We ran r2SCAN on Ag1 Sb2 Te4 Tl1 (C2/m) and found that its density is 7.10 g/cm³, its energy above competing phases is 25 meV/atom and its cohesive energy is 2.55 eV/atom. We ran r2SCAN on rhombohedral LaOF (R3̄m) and found that its highest vibration at Γ, without the longitudinal shift is 451 cm⁻¹, its strongest Raman line between 120 and 400 cm⁻¹ is 372 cm⁻¹, its scattering efficiency of the strongest Raman line between 120 and 400 cm⁻¹ is 216.5 10⁻⁹ per cm and steradian, its scattering efficiency of all the Raman lines between 120 and 400 cm⁻¹, longitudinal ones aside is 353.0 10⁻⁹ per cm and steradian and its share of the strongest Raman line between 120 and 400 cm⁻¹ in the spectrum's area is 51 %. When Mn1 S1 (P6₃/mmc) is calculated with r2SCAN+rVV10, the electron effective mass is 0.78 m_e. We ran r2SCAN on Au2Be2Pb (I4/mmm) and found that its magnetic moment is 0.0 μB/atom. When HF (Cmc21) is calculated with PBE0, the magnetic moment is 0.0 μB/atom. When Ba1 N3 W1 (P1) is calculated with PBEsol, the formation energy is -0.7 eV/atom. We ran PBE0 on Ca1 H4 O8 P2 (P1̄) and found that its magnetic moment is 0.0 μB/atom. When Ca1 Pd2 Zn3 (P6/mmm) is calculated with r2SCAN, the density is 7.19 g/cm³, the energy above competing phases is -49 meV/atom, the cohesive energy is 3.05 eV/atom and the states at Fermi level is 0.39 per eV per atom. We ran r2SCAN+rVV10 on YOTeBr (P4/nmm) and found that its formation energy is -2.4 eV/atom. When Mg3 Ru1 Sc2 (P4/mmm) is calculated with r2SCAN, the magnetic moment is 0.0 μB/atom. We ran r2SCAN on Hf1 Rh1 Sn1 (P6̄2m) and found that its volume is 19 Å³/atom. We ran r2SCAN on Sn2PS (P4/mmm) and found that its volume is 23 Å³/atom. When BaAgP (P63/mmc) is calculated with r2SCAN+rVV10, the formation energy is -0.9 eV/atom. We ran HSE06 with spin-orbit coupling on beta-GaSe (P6₃/mmc) and found that its excess of the least direct gap over the band gap by HSE06 with spin-orbit coupling is 0.00 eV and its narrowing of HSE06's band gap by spin-orbit coupling is 0.03 eV. We ran r2SCAN on Ba2 Ca1 O6 Te1 (Fm3̄m) and found that its formation energy is -2.6 eV/atom. When Ir1 Na1 S2 (R3̄m) is calculated with r2SCAN, the formation energy is -0.8 eV/atom.